Simulation summary

According to r2SCAN, orthorhombic Zr2Ir3Pt3 (Pmmm, #47) has an ε_1 at 633 nm of 11 and an imaginary dielectric function ε_2(633 nm) of 21. At the r2SCAN level, hexagonal Zr5CSb3 (P63/mcm, #193) shows an ε_2^inter(0.5 eV) of 67, an ε_2^inter(0.75 eV) of 41, an ε_2^inter(1 eV) of 32, an ε_2^inter(1.25 eV) of 24, an ε_2^inter(1.5 eV) of 24 and an ε_2^inter(2 eV) of 22.